{"formula": "GeBi2Te4", "sg": "R-3m, #166", "case": "uniaxial strain ∥ [1-100]: +1.5%, transverse dimensions constant", "xc": "r²SCAN+rVV10", "mean nearest-neighbour (NN) spacing [Å]": 3.032, "shortest Te–neighbor distance in the first coordination shell [Å]": 3.005, "maximum first-shell bond length around tellurium [Å]": 3.274}
{"formula": "Te", "sg": "P3_121, #152", "case": "+4.5% shear deformation between [0001] and [1-100]", "xc": "HSE06", "mean nearest-neighbour (NN) spacing [Å]": 2.792, "shortest Te–neighbor distance in the first coordination shell [Å]": 2.792, "maximum first-shell bond length around tellurium [Å]": 2.796}
{"formula": "HgS", "sg": "Pmmn, #59", "case": "at the lattice parameters of HgSe", "xc": "PBEsol", "mean nearest-neighbour (NN) spacing [Å]": 2.572, "mean distance d_avg of the 4 nearest atoms from the S site [Å]": 2.669}
{"formula": "As2S2Te", "sg": "R3m, #160", "case": "at the lattice parameters of Sb2S2Te", "xc": "r²SCAN+rVV10", "mean nearest-neighbour (NN) spacing [Å]": 2.731, "mean distance d_avg of the 6 nearest atoms from the As site [Å]": 2.761}
{"formula": "BaCa2P2", "sg": "P-3m1, #164", "case": "uniaxial strain ∥ [11-20]: +3%, transverse dimensions constant", "xc": "r2SCAN", "mean nearest-neighbour (NN) spacing [Å]": 2.997, "shortest Ba–neighbor distance in the first coordination shell [Å]": 3.418, "maximum first-shell bond length around barium [Å]": 3.482}
{"formula": "ordered Mg0.2Zn0.8", "sg": "I4/m, #87", "case": "at the lattice parameters of MgAl4", "xc": "r2SCAN", "mean nearest-neighbour (NN) spacing [Å]": 2.782, "mean distance d_avg of the 12 nearest atoms from the Zn site [Å]": 2.885}
{"formula": "2H-ZnS", "case": "uniaxial strain ∥ [1-100]: -4.5%, transverse dimensions constant", "xc": "r2SCAN", "mean nearest-neighbour (NN) spacing [Å]": 2.291, "shortest S–neighbor distance in the first coordination shell [Å]": 2.291, "maximum first-shell bond length around sulfur [Å]": 2.306}
{"formula": "VO", "sg": "P4/nmm, #129", "case": "+2.25% shear deformation between [100] and [001]", "xc": "PBEsol", "mean nearest-neighbour (NN) spacing [Å]": 2.036, "shortest O–neighbor distance in the first coordination shell [Å]": 2.036, "maximum first-shell bond length around oxygen [Å]": 2.118}